Computed values

monoclinic HfO₂ in No. 14, pair made of Ba on the Hf site and an interstitial H atom, charge -1, atom: Ba with 7 O at 2.35 to 2.62 Å and 1 H at 2.84 Å, part of the defect
functional: HSE06 ΔSCF on r²SCAN geometries
remark: such values missed their lab check, which had only other elements
core-level Ba 3d binding-energy shift (relative to Ba on Hf's site at charge -2): 0.34 eV